r²SCAN+rVV10 gives the etch step (*O)3SiF + CHF3(g) → (*O)2SiF2 + *OCHF2 (CHF3 breaking the Si-O back bond) on (101) face of low cristobalite (SiO₂) bearing 4.9 F atoms per nm² (1.63 nm² cell) a length of the new Si-F bond in the product of 1.57 Å and a length of the new O-C bond in the product of 1.37 Å.